NiB in P63/mmc
functional: HSE12s
mean density of states in a window of roughly ±0.2 eV centred on E_F: 0.286 states/eV per atom
average Fermi velocity: 7.117 10⁵ m/s

Ga3Al2N4P in R3m, +0.5% biaxial strain in the (10-10) plane
functional: DFT (r2SCAN)
mean density of states in a window of roughly ±0.2 eV centred on E_F: 0.064 states/eV per atom
elastic strain energy: 0.588 meV per atom
mean in-plane normal stress in the tension-positive convention: 1.595 GPa

MoCuAl in Fmmm
functional: DFT (r2SCAN)
mean density of states in a window of roughly ±0.2 eV centred on E_F: 0.453 states/eV per atom
direction-averaged Drude plasma frequency: 3.893 eV
(ρλ)_avg over directions: 15.30 10⁻¹⁶ Ω m²

Hf3Se2 in I4/mmm, +1.5% uniaxial strain along [110]
functional: optB88-vdW
mean density of states in a window of roughly ±0.2 eV centred on E_F: 0.331 states/eV per atom

hexagonal CdTe in No. 194
functional: LDA+SOC
mean density of states in a window of roughly ±0.2 eV centred on E_F: 0.246 states/eV per atom
average Fermi velocity: 4.979 10⁵ m/s

ZrPdGeSi in Pmn21
functional: HSE12
mean density of states in a window of roughly ±0.2 eV centred on E_F: 0.143 states/eV per atom

hexagonal SnGe in No. 186, ε_[0001] = +0.5%, uniaxial
functional: DFT (PBEsol)
mean density of states in a window of roughly ±0.2 eV centred on E_F: 0.042 states/eV per atom
elastic strain energy: 0.226 meV per atom
uniaxial stress (tension positive): 0.526 GPa

Ge3C in R3m, -2.25% uniaxial strain along [11-20], other dimensions held
functional: SCAN
mean density of states in a window of roughly ±0.2 eV centred on E_F: 0.134 states/eV per atom

Pt2Mo-type VNi2 in Immm, +2% uniaxial strain along [001]
functional: r²SCAN+rVV10
mean density of states in a window of roughly ±0.2 eV centred on E_F: 0.806 states/eV per atom
average Fermi velocity: 3.590 10⁵ m/s
elastic strain energy: 3.637 meV per atom
uniaxial stress (tension positive): 5.201 GPa

tetragonal LiTi2Sb3 in No. 115, using the Ti2ZnSb3 cell parameters
functional: LAK
mean density of states in a window of roughly ±0.2 eV centred on E_F: 0.620 states/eV per atom

L12 SnNi3, ε_[001] = +1.6%, uniaxial
functional: DFT (r2SCAN)
mean density of states in a window of roughly ±0.2 eV centred on E_F: 0.664 states/eV per atom
average Fermi velocity: 1.511 10⁵ m/s
elastic strain energy: 1.683 meV per atom
uniaxial stress (tension positive): 2.798 GPa

CaAuSi in P-6m2
functional: HSEsol
remark: doubtful: it relaxed to a cell whose proportions differ from the given one's by over 8%
mean density of states in a window of roughly ±0.2 eV centred on E_F: 0.268 states/eV per atom
average Fermi velocity: 7.770 10⁵ m/s